| Formula | Symmetry | Method | Remark | Result |
|---|---|---|---|---|
| SnGe7C4 | No. 5 | PET-MAD-S 1.6 (machine-learned potential) | doubtful: the cell and its end members may not have kept one structure | excess enthalpy over a mechanical mixture of I-4m2 Ge2C and I-4m2 Sn2C 20.14 meV atom⁻¹ |
| NbSe2IBr | P-1 | rVV10 | - | Voigt–Reuss–Hill shear modulus 13.29 GPa; Young's modulus E in the Hill approximation 34.18 GPa; Voigt-Reuss-Hill Poisson ratio ν_VRH 0.285 |